First-principles data

HSE06 on r2SCAN geometries gives a Ga atom (bonded to 4 O; 3.88 Å from the defect) at an O vacancy (charge 0; the missing O was bonded to 4 In; nearest metals In at 2.0 Å, In at 2.1 Å, In at 2.2 Å, In at 2.6 Å and Ga at 3.5 Å) in amorphous In-Ga-Zn-O (In:Ga:Zn = 3:1:2) (remark: such values missed their lab check; a learned potential made the glass; includes a lasting rearrangement of the glass) a gallium-71 quadrupolar coupling C_Q of 12.5 MHz.
HSE06 on r2SCAN geometries gives a Ga atom (bonded to 4 O; 3.33 Å from the defect) at an O vacancy (charge 0; the missing O was bonded to 1 Ga and 2 Zn; nearest metals Zn at 1.6 Å, Ga at 1.6 Å, Zn at 2.1 Å, Zn at 3.3 Å and Ga at 3.3 Å) in amorphous In-Ga-Zn-O (In:Ga:Zn = 1:1:2) (remark: such values missed their lab check; a learned potential made the glass; includes a lasting rearrangement of the glass; the sign means little, as η is near 1) a gallium-71 quadrupolar coupling C_Q of 7.5 MHz.
DFT-PBEsol predicts that the band of the torsion of CH3 bonded to N (mixed with the skeletal bend at Hf bonded to C and three N; Hf-N stretch of N bonded to two C and Hf; the lower in wavenumber of 2 such; one mode per cell) at the reacting site after the step C-H* + Hf(NMe2)4 → C-Hf(NMe2)3* + HNMe2 on diamond(111) with 1 ML of H (one on each surface C atom) (0.9 nm² cell) (remark: not checked against measurements; the product may have lower forms; less sure, as it couples to atoms that were held; rough, from few k-points) has an absolute IR intensity A per cell (E ∥ surface, both directions summed) of 0.0 km/mol.
DFT-r2SCAN predicts that an H atom (neighbours In at 1.89 Å (which has 5 O), In at 1.92 Å (5 O); nearest O at 2.37 and 2.51 Å) at an O vacancy with one H 3.6 Å away (charge 0; as H on metal; the missing O was bonded to 4 In; the metals nearest to the vacant site are In at 2.0 Å, In at 2.2 Å, In at 2.4 Å, In at 2.5 Å and In at 3.5 Å) in amorphous In-Zn oxide (In:Zn = 5:1) (remark: not checked against measurements; a learned potential made the glass; it may ionize in a larger cell; this form is never the stable one in HSE06) has a one-third of the trace of the ¹H hyperfine tensor of 21 MHz, a ¹H HFCC (smallest-magnitude principal component) of 20.3 MHz, a principal ¹H hyperfine coupling constant of intermediate magnitude of 20.5 MHz and a ¹H hyperfine interaction along the principal axis of strongest coupling of 22.2 MHz.
r2SCAN ΔSCF on HSE06 geometries predicts that a Ga atom (bonded to 3 N at 1.87 to 1.88 Å; 2.4 Å from the defect's centre; 3.3 Å into the Al0.25Ga0.75N from the interface at the Ga face (0001) of Al0.25Ga0.75N) at an N vacancy (charge +3; 4.0 Å into the Al0.25Ga0.75N from the interface at the Ga face (0001) of Al0.25Ga0.75N) in a stack of Al2O3 on Al0.25Ga0.75N(0001) (remark: atoms' shifts narrowly missed their lab check; one small model of the interface; the glass has partly ordered) has a Ga 2p chemical shift relative to the same atom in the absence of the defect of 1.89 eV.
DFT-PBEsol predicts that volume diffusion of N in fcc Cu (remark: the same calculation in r2SCAN missed its lab check) has an energy penalty for substitutional occupancy by N relative to its most stable state there of 0.87 eV and an interstitial N energy relative to the most stable N site there of 0.00 eV.
optB86b-vdW on r2SCAN geometries predicts that dissolved Zr in cubic HfC (space group Fm3̄m) (rich limits set by the pure elements or spontaneous vacancies, ignoring other compounds) (remark: the same calculation in r2SCAN missed its lab check; this route is in doubt) has an activation energy for Hf-vacancy-mediated diffusion at equilibrium under Hf-rich conditions, referenced to the most stable site of 13.12 eV and a Q (V_Hf mechanism, equilibrium, C-rich, from the most stable site) of 11.70 eV.
HSE06-D3(BJ) gives the band of the bend of OH bonded to Hf and Si (the lower in wavenumber of 2 such; one mode per cell) at the reacting site before the step (O)2HfCl2* + H2O → (O)2HfCl(OH)* + HCl (earlier: HfCl4 binds at O-H and loses Cl as HCl, then the grafted group loses Cl as HCl to another O-H) on amorphous SiO₂ with 4.1 OH/nm² (1.5 nm² cell) (remark: not checked against measurements; one small patch, and a learned potential made the glass; less sure, as it couples to atoms that were held) an infrared intensity per cell for polarization perpendicular to the surface of 15 km/mol.
r2SCAN+rVV10//rev-vdW-DF2 gives HBr on the Si-terminated (110) surface of Mo₃Si precovered with 7.4 Br/nm² (1.35 nm² cell) (remark: the same calculation in rev-vdW-DF2 missed its lab check on clean surfaces; an adsorbed state may be short-lived; it binds differently on the clean surface) a coverage-induced change in adsorption energy from the clean surface (positive if weaker) of 0.11 eV.
r2SCAN+rVV10 predicts that CO on O-precovered Pt(111) (quarter monolayer, fcc hollows, 2×2 periodicity) (coverage 0.94 per nm², intact) (remark: not checked against measurements; at best metastable, as a reacted form is lower in r2SCAN+rVV10; a bond of the surface opens) has an E_slab+ads − E_slab − E_ads,free of -1.84 eV.
DD-PBE0 on HSE06 geometries predicts that the (Cᵢ + C_Si) complex in 4H-SiC (4H polytype, charge -1, spin 1/2, on the quasi-cubic site of Si, about Cs symmetry, nucleus: C with 3 C at 1.43 to 1.58 Å, part of the defect, 1.43 Å from the atom with the most spin) has an A_iso(¹³C) of -16.3 MHz, an axial component b of the carbon-13 hyperfine tensor (A∥ = a + 2b) of -1.00 MHz and a site spin magnetisation (Voronoi-cell integration) of -0.004 electrons.
rev-vdW-DF2 predicts that MoOCl₃* on Al-precovered Mo(110), 14.3 Al nm⁻² (1.12 nm² cell) (remark: this method missed its lab check on clean surfaces; it may split as it lands; an adsorbed state may be short-lived) has a coverage-induced change in adsorption energy from the clean surface (positive if weaker) of 1.88 eV.
HSE06//r2SCAN+rVV10 predicts that the removal of one surface atom as GeCl(g) on O adsorbed at 1.6 per nm² on Ge(100)-(2×1) with one Cl terminating each dimer atom (1.28 nm² cell) (remark: not checked against measurements; a rebuilt layer, which a real surface needn't reach; an upper bound) has a removal energy at the easiest site found, with any ligands taken from the surface of 4.00 eV.
DFT-PBEsol gives a single Au adatom on bare rutile TiO2(110) (remark: the same calculation in r2SCAN+rVV10 missed its lab check on metal adatoms; depends on the slab's thickness) an adatom binding energy relative to the free atom (negative = bound) of -0.820 eV.
PBEsol ΔSCF on r2SCAN+rVV10 geometries predicts that a C atom (in C6H18N3Ti; bonded to 3 H and N; one of 6 alike) of the adsorbed product of the step Ti(NMe2)4 → Ti(NMe2)3* + NMe2* on bare GaAs(110) surface (coverage 0.74 per nm²) (remark: its lab check passed, but had no case like this; the product may have lower forms) has a binding energy Eb of the carbon 1s level with respect to the vacuum level of the surface without adsorbates (calibrated to one measured line) of 290.72 eV.
harmonic transition-state theory on optB88-vdW//rev-vdW-DF2 gives the reaction Hf(CH3O)(MeCp)2(NH)* + H* → Hf(MeCp)2(NH)* + CH3OH* on Hf/N-terminated HfN(100) (remark: the same calculation in rev-vdW-DF2 missed its lab check on barriers; a much lower path may exist; only an estimate, as no saddle converged) a log10 of the forward reaction rate per site in s⁻¹ at unit coverages and 200 °C of -20.4, a log10 of the forward reaction rate per site in s⁻¹ at unit coverages and 300 °C of -14.5 and a log10 of the forward reaction rate per site in s⁻¹ at unit coverages and 400 °C of -10.3.
DFT (LDA) gives AlN (wurtzite), Zn content 16.7% and Si content 16.7% of cation sites ((0001) film at +2% biaxial strain, one quasi-random Al32Zn8Si8N48 cell, lowest unconstrained path found for polarization reversal in 48 formula units) (remark: not checked against measurements) a ΔEsw (switching barrier) of 88.4 meV per formula unit.
B3LYP-D4/C-PCM predicts that the first transition state in the aqueous cleavage of the Hf-O bond of Hf(OH)3-OTi(OH)3 (a cluster model of doped or mixed HfO2) by F⁻ (3 further explicit waters, etchant at 1 mol/L, a path on which the metal first binds the new group; at this point: Hf-F forms) has an unsigned wavenumber of the imaginary mode of 106 cm-1 and a forming Hf–F bond distance of 2.776 Å.
PBE0-D3(BJ)//ωB97X-D3(BJ) predicts that the reactant complex of the gas-phase ligand exchange HfH2F2 + BH3 → HfH3F + BH2F (singlet) (remark: not checked against measurements) has a ΔH_298 with respect to the isolated reactants of -233.2 kJ mol⁻¹.
B3LYP-D4/C-PCM predicts that hydrolytic Hf–N bond cleavage with H₃O⁺ in acidic aqueous solution (oxidised hafnium nitride surface modelled as a HfF₃-NHHf(OH)₃ cluster) (3 further explicit waters, etchant at 1 mol/L, hydrolysis) (remark: this method missed its lab check; the metal has fewer neighbors than in many solids, so may react far more easily than its film; the metal may hold too few waters; ωB97M-V's barriers on metals are below measured ones; forms with a further bridge, which can be much lower, were left out) has a G(top) − G(bottom) at 25 °C for the two points that set the ωB97M-V barrier of 61.5 kJ mol⁻¹.
HSE06 on r2SCAN geometries gives a Zn atom (bonded to 4 O at 1.93 to 2.01 Å) in amorphous In-Ga-Zn-O (In:Ga:Zn = 2:1:3) (defect-free, quenched sample 7) (remark: such values missed their lab check; a learned potential made the glass) a ⁶⁷Zn quadrupolar coupling constant C_Q of -17.7 MHz.
r2SCAN + T-matrix and Boltzmann transport gives a Fe_Sn center in rutile SnO₂ (space group P4₂/mnm) (charge -1, 5 unpaired electrons, no free-carrier scattering, 1e20 defects/cm³, averaged over directions) (remark: this method missed its lab check on dopants that give free carriers; the defect's scattering is probably a little low; leaves out scattering by the defect's spin or reorientation) a phonon heat conductivity at a temperature of 200 K of 69.9 W/(m K), a phonon heat conductivity at a temperature of 400 K of 31.1 W/(m K) and a phonon heat conductivity at a temperature of 600 K of 19.9 W/(m K).
DFT-HSE06 predicts that Br replacing As in cubic boron arsenide has a (1+/2+) level relative to the valence band maximum of 0.63 eV and a (1+/2+) level's depth below the conduction band minimum of 1.20 eV.
DFT-r2SCAN gives Fe at the Cu(111)/bcc Ta(110) coincidence interface (one solute atom per 0.78 nm², matched at 14:10 surface cells, rotated by 10.2°, Ta strained by 3.1% and -2.7%) (remark: this method missed its lab check; an idealized interface, with no sites tried inside the Ta; the conductor would break within itself first) a ΔW_sep per solute atom (Rice-Wang), solute on the Ta fracture surface, negative for embrittlement of 0.18 eV and a ΔW_sep per unit area, solute staying with the Ta slab on separation of 0.04 J/m2.